Computed values

Li2BiNbO6 [R3] by DFT (PBEsol) => volume 11.0 Å^3/atom
AuPd2Sn [Ama2] by SevenNet-l3i5 (machine-learned potential) => min. optical phonon freq. at Γ (imag. as negative) 24.09 cm^-1
Ga5NP2As2 [R3m] by r2SCAN+rVV10 (remark: doubtful: it includes the strain energy of another functional's geometry) => formation energy per atom -0.32 eV atom⁻¹
SnHfS₄, atomically thin sheet by DFT (PBEsol) => E_vac − E_VBM 6.50 eV